First-principles data

Hg2 Se1 Te1 (space group #156)
functional: PBEsol
ΔH_f: -0.15 eV/atom

As1 Ga1 In1 Sb1 (space group #160)
functional: r2SCAN
ΔH_f: -0.22 eV/atom

SnGeTe2 (space group C2/m), C2/m order
functional: PBE
ΔH_f: -0.16 eV/atom

Gd3Ir6GeSi2 (space group P63/mmc)
functional: PBE+U
ΔH_f: -0.85 eV/atom

Al1 In7 P6 Sb2 (space group #6)
functional: BLYP
ΔH_f: -0.28 eV/atom

CuMnSeTe (space group Cm)
functional: MACE-MPA-0 (machine-learned potential)
ΔH_f: -0.18 eV/atom

As1 Li2 Nb1 O6 (space group #148)
functional: WC
remark: doubtful: it includes the strain energy of another functional's geometry
ΔH_f: -2.06 eV/atom

Au3 Ni3 Sn2 (space group #25)
functional: r2SCAN
remark: doubtful: it includes the strain energy of another functional's geometry
ΔH_f: 0.04 eV/atom

Hf4 N7 Zr3 (space group #166)
functional: PET-OMAD-S (machine-learned potential)
ΔH_f: -1.96 eV/atom

SbBN2 (space group R3)
functional: PET-MAD-S 1.6 (machine-learned potential)
remark: doubtful: it includes the strain energy of another functional's geometry
ΔH_f: -0.41 eV/atom

S3 Sn1 Sr1 (space group #160)
functional: PBEsol
ΔH_f: -0.82 eV/atom

Bi2 Sn1 Te4 (space group #66)
functional: PBE
ΔH_f: -0.15 eV/atom
experiment: Bi2 Sn1 Te4 (R-3m): formation enthalpy -170.5 kJ/mol (298 K, EMF)

Ge3 Si1 Sn2 (space group #8)
functional: PET-OMat-S (machine-learned potential)
ΔH_f: 0.07 eV/atom

Ge2 Pd1 Ru1 (space group #4)
functional: LDA
ΔH_f: -0.33 eV/atom

cesium magnesium trichloride (space group #166)
functional: LDA
ΔH_f: -2.16 eV/atom

Th2GaH4 (space group I4/mcm)
functional: PBEsol
ΔH_f: -0.59 eV/atom

CsKCl2 (space group Cmcm)
functional: PET-MAD-S 1.6 (machine-learned potential)
ΔH_f: -2.22 eV/atom

YScO3 (space group P3m1)
functional: MACE-MPA-0 (machine-learned potential)
ΔH_f: -3.59 eV/atom

Ag1 Co6 Ni1 (space group #187)
functional: LDA
remark: doubtful: it includes the strain energy of another functional's geometry
ΔH_f: 0.19 eV/atom

C5 Nb2 Ta3 (space group #12)
functional: r2SCAN
ΔH_f: -0.72 eV/atom

Ge1 Si3 Ta2 (space group #38)
functional: PBE
ΔH_f: -0.34 eV/atom

FeCuPdNi (space group Pmm2)
functional: MACE-MPA-0 (machine-learned potential)
ΔH_f: 0.01 eV/atom

V3PtB3 (space group Cmcm)
functional: PBE
ΔH_f: -0.62 eV/atom

Ge4 Si1 (space group #12)
functional: r²SCAN+rVV10
remark: doubtful: it includes the strain energy of another functional's geometry
ΔH_f: 0.02 eV/atom

Ag1 Hg1 P1 S3 (space group #9)
functional: r2SCAN
ΔH_f: -0.21 eV/atom

L11 NiCu (space group #166)
functional: vdW-DF-C09
remark: doubtful: it includes the strain energy of another functional's geometry
ΔH_f: 0.01 eV/atom

Mo3 Re1 S8 (space group #187)
functional: PBE+D3(BJ)
ΔH_f: -0.86 eV/atom

Cd1 F6 Fe1 K1 (space group #74)
functional: PBE+U
ΔH_f: -2.71 eV/atom

Lu1 O7 Sc1 Si2 (space group #5)
functional: r2SCAN
ΔH_f: -3.47 eV/atom

Hf1 Sb2 Se2 Sr1 (space group #99)
functional: PBE
ΔH_f: -0.92 eV/atom

mercury(I) bromide (space group #186)
functional: rSCAN
remark: doubtful: it includes the strain energy of another functional's geometry
ΔH_f: -0.20 eV/atom
experiment: Hg2Br2 (I4/mmm): formation enthalpy -49.42 kcal/mol (298 K)

PbSi (space group P63mc)
functional: r2SCAN
remark: doubtful: it includes the strain energy of another functional's geometry
ΔH_f: 0.43 eV/atom